Simulation summary

Calculations on In (101) in contact with La2SiO5 (−101) (X1 oxyorthosilicate structure) with r²SCAN+rVV10 with HSE06 band edges yield an n-SBH of 2.49 eV. With HSE06 + spin-orbit coupling, we obtain for AlP0.25As0.75/GaP0.25As0.75 grown on GaAs(110) an Ec(GaAs0.75P0.25) - Ec(AlAs0.75P0.25) of 0.073 eV, an Ev(AlAs0.75P0.25) - Ev(GaAs0.75P0.25) of -0.587 eV, a computed Eg(AlAs0.75P0.25) of 1.982 eV and a computed Eg(GaAs0.75P0.25) of 1.468 eV.